MoPt in Pmma, -2.4% biaxial strain in the (010) plane, other dimensions held by HSE06 → density of states within about 0.2 eV of the Fermi energy 0.408 states/eV per atom, mean Fermi velocity ⟨vF⟩ 5.531 10⁵ m/s, E_strain 44.80 meV per atom, direction-averaged in-plane stress σip (positive for tension) -21.36 GPa
AlNi5 in Cmmm, -4.5% strain applied along the [001] axis by HSE06 → density of states within about 0.2 eV of the Fermi energy 0.244 states/eV per atom, near-EF spin polarization -3.58 %, maximum local spin moment 0.845 Bohr magnetons